Simulation summary

Within vdW-DF-cx, CoCuNiSn (P21/m) (-0.75% [001] uniaxial strain) is found to have a D(E) averaged from about 0.2 eV below to about 0.2 eV above E_F of 1.002 states/eV per atom, a degree of spin polarisation around E_F of -48.11 % and a maximum spin magnetic moment on a single atom of 1.146 μ_B.

Cu2MgO4V (P-6m2) (-1.5% isotropic strain within the (0001) plane) was studied in AM05+U (remark: doubtful), where its D(E) averaged from about 0.2 eV below to about 0.2 eV above E_F equals 0.109 states/eV per atom.

Within GGA-PBE, GeNi2O4 (I-42m) (on the lattice of GeCu2O4) (remark: doubtful) is found to have a D(E) averaged from about 0.2 eV below to about 0.2 eV above E_F of 0.567 states/eV per atom and a degree of spin polarisation around E_F of -9.89 %.

Within GGA-PBEsol, CuO4Sn3 (P4/mmm) is found to have a D(E) averaged from about 0.2 eV below to about 0.2 eV above E_F of 0.504 states/eV per atom and a maximum spin magnetic moment on a single atom of 0.000 μ_B.

Experimentally, Mn0.50Zn0.50 (alloy, β1, CsCl type, Pm-3m) has an ordered moment of 3.4 μB (for Mn, canted, total Mn moment, neutron diffraction). B2 MnZn was studied in GGA-PBEsol (remark: not the ground state), where its D(E) averaged from about 0.2 eV below to about 0.2 eV above E_F equals 0.519 states/eV per atom, its mean Fermi speed equals 2.821 10⁵ m/s, its degree of spin polarisation around E_F equals -45.23 % and its maximum spin magnetic moment on a single atom equals 2.758 μ_B.

Within GGA-PBEsol, Bi3Na (Pm-3m) is found to have a D(E) averaged from about 0.2 eV below to about 0.2 eV above E_F of 0.568 states/eV per atom.

Ag2AlLi (P4/mmm) was studied in PBE+SOC, where its D(E) averaged from about 0.2 eV below to about 0.2 eV above E_F equals 0.255 states/eV per atom and its mean Fermi speed equals 12.07 10⁵ m/s.

Ti2VCN2 (P-3m1) was studied in PW91 (remark: doubtful), where its D(E) averaged from about 0.2 eV below to about 0.2 eV above E_F equals 0.475 states/eV per atom.

CoCu (P-6m2) was studied in WC, where its D(E) averaged from about 0.2 eV below to about 0.2 eV above E_F equals 1.019 states/eV per atom, its mean Fermi speed equals 3.171 10⁵ m/s, its degree of spin polarisation around E_F equals -66.04 % and its maximum spin magnetic moment on a single atom equals 1.645 μ_B.

When Fe (Im-3m) is measured, the Young's modulus is 197 GPa (298 K). When Fe (α, Im-3m) is measured, the shear modulus is 82 GPa (293 K). iron (Fm-3m) was studied in GGA-PBEsol, where its D(E) averaged from about 0.2 eV below to about 0.2 eV above E_F equals 1.638 states/eV per atom, its mean Fermi speed equals 3.706 10⁵ m/s, its energy relative to bcc equals 77.01 meV per atom, its Hill-averaged shear modulus G_H equals 197.9 GPa and its Hill-averaged Young's modulus equals 493.9 GPa.

Within r²SCAN, δ-niobium mononitride is found to have a D(E) averaged from about 0.2 eV below to about 0.2 eV above E_F of 0.475 states/eV per atom and a mean Fermi speed of 8.497 10⁵ m/s.

Within GGA-PBE, L21 Au2InY is found to have a D(E) averaged from about 0.2 eV below to about 0.2 eV above E_F of 0.426 states/eV per atom and a mean Fermi speed of 8.307 10⁵ m/s.

Al4N3P (P3m1) was studied in DFT-LDA, where its D(E) averaged from about 0.2 eV below to about 0.2 eV above E_F equals 0.073 states/eV per atom.

Within AM05, Ag3Sb (P-6m2) is found to have a D(E) averaged from about 0.2 eV below to about 0.2 eV above E_F of 0.340 states/eV per atom.

Within PBE+D3(BJ), NbS6SnTi (P3m1) is found to have a D(E) averaged from about 0.2 eV below to about 0.2 eV above E_F of 0.298 states/eV per atom.

Within r²SCAN, Ge3Sn (P-4m2) is found to have a D(E) averaged from about 0.2 eV below to about 0.2 eV above E_F of 0.026 states/eV per atom.

Within DFT-LDA, Al5CuNi3Ru (P4mm) (+2.4% shear deformation between [100] and [001]) is found to have a D(E) averaged from about 0.2 eV below to about 0.2 eV above E_F of 0.326 states/eV per atom.

AgZn (P4/mmm) (started as P4/mmm) was studied in WC, where its D(E) averaged from about 0.2 eV below to about 0.2 eV above E_F equals 0.243 states/eV per atom and its mean Fermi speed equals 14.33 10⁵ m/s.

Within RPBE, GePd4Si (P-6m2) is found to have a D(E) averaged from about 0.2 eV below to about 0.2 eV above E_F of 0.504 states/eV per atom.

Within r²SCAN, scandium arsenide (P63/mmc) (starting prototype: NiAs) is found to have a D(E) averaged from about 0.2 eV below to about 0.2 eV above E_F of 0.127 states/eV per atom and a total energy with respect to the NaCl-type structure of 82.76 meV per atom.

TiTaRu2 (P2/m) was studied in DFT-LDA, where its D(E) averaged from about 0.2 eV below to about 0.2 eV above E_F equals 0.878 states/eV per atom and its mean Fermi speed equals 4.886 10⁵ m/s.

NbO6Pb2Sn (P4/mmm) was studied in GGA-PBE, where its D(E) averaged from about 0.2 eV below to about 0.2 eV above E_F equals 0.276 states/eV per atom.

Within GGA-PBEsol, ClMg2P (P-4m2) (same cell size and shape as Co2PCl) is found to have a D(E) averaged from about 0.2 eV below to about 0.2 eV above E_F of 0.344 states/eV per atom and a mean Fermi speed of 7.184 10⁵ m/s.

Ir6AgNi (P-6m2) was studied in revTPSS, where its D(E) averaged from about 0.2 eV below to about 0.2 eV above E_F equals 1.480 states/eV per atom, its degree of spin polarisation around E_F equals -20.86 % and its maximum spin magnetic moment on a single atom equals 0.776 μ_B.